DFT (r2SCAN) run on YAuSn [P63mc], (10-10) surface, 8.2 Å film (remark: doubtful: it includes the strain energy of another functional's geometry) finished: surface energy = 1.38 J/m2
DFT-PBE run on rhombohedral GaInMgO₄ [R3m], (11-20) surface, 8.4 Å thick layer finished: ionization energy = 5.83 eV
DFT (r2SCAN) run on rhombohedral Al₄AsP₂Sb [R3m], neutral As_Al (next to 4 P), supercell of 32 atoms finished: computed widest gap near the Fermi level = 0.206 eV, computed gap between filled and empty levels = 0.206 eV
SCAN run on In2AlP2As [Cm], (010) surface, 8.2 Å film finished: computed band gap = 1.68 eV
SCAN run on orthorhombic BeCd₂SSe₂ [Imm2], (010) surface, 6.1 Å thick layer finished: ionization energy = 5.41 eV
hybrid DFT (HSE06) run on orthorhombic NaO₂P [Imm2] finished: computed band gap = 3.24 eV
DFT-PBE run on zinc-blende AsGa [F-43m], (110) surface, 12.2 Å thick layer finished: electron affinity = 4.04 eV; vs expt.: electron affinity = 4.07 eV (single crystal, (110) face, photoelectric threshold minus gap)
MACE-MPA-0 (machine-learned potential) run on monoclinic Al₂Se₂Te₂Zn [C2] finished: bulk modulus = 38 GPa